DFT results

| crystal | space group | functional | remark | result |
|---|---|---|---|---|
| Ba$_{3}$In$_{2}$Sn$_{4}$ | C2/m | r2SCAN meta-GGA | - | second-order elastic constant C$_{44}$ 18.5 GPa; second-order elastic constant C$_{55}$ 17.1 GPa; second-order elastic constant C$_{66}$ 34.1 GPa; second-order elastic constant C$_{15}$ 0.8 GPa; second-order elastic constant C$_{25}$ -3.5 GPa; second-order elastic constant C$_{35}$ -6.2 GPa |
| FeNbNiRh | Pmmm | r2SCAN meta-GGA | - | mean imaginary dielectric constant ε₂ due to interband transitions at wavelengths of 800 to 2500 nm 32 |
| FrRbTe | Pnma | r2SCAN+rVV10 | - | Rb 4p orbital occupancy per atom 6.0; centroid of the occupied Rb 4p PDOS (E$_{VBM}$ = 0) -11.02 eV; Te 5s orbital occupancy per atom 1.8; centroid of the occupied Te 5s PDOS (E$_{VBM}$ = 0) -8.88 eV; Te 5p orbital occupancy per atom 5.3; centroid of the occupied Te 5p PDOS (E$_{VBM}$ = 0) -0.35 eV |
| Ba$_{2}$In$_{2}$O$_{10}$SSi$_{3}$ | Pca2$_{1}$ | r2SCAN meta-GGA | - | bulk modulus K 90 GPa |
| BiP$_{2}$S$_{3}$Sc$_{6}$ | C2/m | r2SCAN meta-GGA | - | ΔE$_{f}$ -1.7 eV/atom |
| Br$_{6}$HoRbSn | P312 | r2SCAN+rVV10 | - | n-type DOS effective mass 2.0 m_e; conduction-band effective DOS at room temperature 7.3e+19 per cm³; energy difference between the first and second conduction bands 0.16 eV; hole effective mass m$_{h}$* 5.1 m_e; DOS effective mass m*$_{DOS}$ (holes) 5.7 m_e; valence-band effective DOS at room temperature 3.4e+20 per cm³ |
| La4Ir2S | C2/m | r2SCAN meta-GGA | - | electric field gradient V$_{zz}$ at S -1.62 ×10²¹ V/m²; electric field gradient asymmetry η at the sulfur nucleus 0.56; magnitude of e²qQ/h at the S site 2.72 MHz; S NQR frequency ν$_{NQR}$ (highest line) 1.43 MHz |
| Ga$_{2}$Pd$_{9}$Y | P4/mmm | r2SCAN meta-GGA | - | ε$_{2}$ at 3 eV excluding the intraband (Drude) term 12; ε$_{2}$ at 5 eV excluding the intraband (Drude) term 7.1 |
| AuMn$_{4}$S$_{8}$ | F$\bar{4}$3m | r2SCAN meta-GGA | - | unscreened free-electron (Drude) plasma energy 1.93 eV; lowest plasmon energy 20.32 eV; solar absorptance of an opaque sample 59 %; daylight transmittance of a 10 nm film 40 %; mean imaginary dielectric constant ε₂ due to interband transitions at wavelengths of 800 to 2500 nm 14 |
| C$_{2}$Cr$_{2}$Mn$_{3}$ | C2/c | r2SCAN meta-GGA | metallic, and in good metals electrons carry most of the heat | B/G ratio 1.58; longitudinal elastic wave velocity (v$_{l}$) 6.29 km s⁻¹; transverse elastic wave velocity v$_{t}$ 3.69 km s⁻¹; average sound speed v$_{avg}$ 4.09 km s⁻¹; characteristic Debye temperature Θ 561 K; κ$_{min}$ 1.6 W m-1 K-1 |
| BiO$_{8}$RbS$_{2}$ | R$\bar{3}$ | HSE06 hybrid DFT | - | calculated energy gap 6.0 eV |
| Ir$_{2}$La$_{4}$Pd | C2/m | r2SCAN meta-GGA | - | mean La Bader volume 27.7 Å3; mean Ir Bader volume 32.6 Å3; mean Pd Bader volume 30.3 Å3 |
| BaF$_{6}$Mn$_{2}$ | P$\bar{3}$1m | r2SCAN+U shifted to the HSE06 gap | - | long-wavelength refractive index 1.46; optical permittivity ε$_{opt}$ 2.14; refractive index at 589 nm 1.47; Δn(λ → ∞) 0.005; birefringence (λ = 589 nm) 0.005; V$_{d}$ 76 |
| AsCaN | P2$_{1}$/m | HSE06 hybrid DFT | - | calculated energy gap 0.0 eV |
| HgK$_{2}$NpO$_{6}$ | C2/m | r2SCAN meta-GGA | - | d$_{NN}$(Np–O) 1.88 Å; d$_{NN}$(Hg–O) 2.10 Å; d$_{NN}$(K–O) 2.81 Å |
| SrAgGaGe2 | I-4m2 | r2SCAN meta-GGA | - | Ag 4d orbital occupancy per atom 9.8; centroid of the occupied Ag 4d PDOS (E$_{F}$ = 0) -5.48 eV; Ga 4s orbital occupancy per atom 1.3; centroid of the occupied Ga 4s PDOS (E$_{F}$ = 0) -6.55 eV; Ga 4p orbital occupancy per atom 2.1; centroid of the occupied Ga 4p PDOS (E$_{F}$ = 0) -4.34 eV |